Simulation summary

Crystal & System & Functional & Remark & Result \\
\hline
interstitial H near the interface of amorphous Al2O3 on monolayer MoS2 & 0.4 Å into the monolayer MoS2 from interface 2, bonded to 1 S at charge +1, bonded to 1 S at charge -1 & HISS & one site in one model; the same calculation in HSE06 missed its lab check & E_t − E_V (+1/0, ML MoS₂) 1.54 eV; E_t − E_V (0/-1, ML MoS₂) 1.89 eV \\
twofold-coordinated O with a dangling bond (bonded to two Hf) near the a-HfO₂/monolayer-MoS₂ interface & 1.2 Å into the amorphous HfO2 from interface 2 & HISS & one site in one model; a metastable level in HSE06; the same calculation in HSE06 missed its lab check & E_t − E_V (0/-1, ML MoS₂) 0.28 eV \\